1. Rb(HNO3)3(NO3) (No. 146): r2SCAN+rVV10 magnetic moment per atom 0.00 Bohr magnetons per atom
2. LiSrP (P4/nmm): hybrid DFT (HSE06) magnetic moment per atom 0.00 Bohr magnetons per atom
3. TiS5 (No. 63): r2SCAN+D4 magnetic moment per atom 0.00 Bohr magnetons per atom
4. TiRu4Ta3O16 (No. 25): DFT (r2SCAN) (remark: the magnetic order is undecided) magnetic moment per atom 0.12 Bohr magnetons per atom
5. TlLaMgWO6 (No. 11): hybrid DFT (HSE06) magnetic moment per atom 0.00 Bohr magnetons per atom
6. RbAl6O2N5 (No. 115): r2SCAN+rVV10 magnetic moment per atom 0.00 Bohr magnetons per atom
7. AgPd7O12 (No. 10): DFT (r2SCAN) (remark: the magnetic order is undecided) magnetic moment per atom 0.01 Bohr magnetons per atom
8. Mo9HgB9 (Imma): DFT (r2SCAN) magnetic moment per atom 0.00 Bohr magnetons per atom
9. Ni16AlSi7O32 (P-43m): r2SCAN+U (remark: the magnetic order is undecided) magnetic moment per atom 0.27 Bohr magnetons per atom
10. CaLaAlO4 (No. 107): HSEsol magnetic moment per atom 0.00 Bohr magnetons per atom
11. Cs3CaSn2Br9 (No. 46): r2SCAN+rVV10 magnetic moment per atom 0.00 Bohr magnetons per atom
12. HfCo4B4 (No. 142): DFT (r2SCAN) (remark: the magnetic order is undecided) magnetic moment per atom 0.00 Bohr magnetons per atom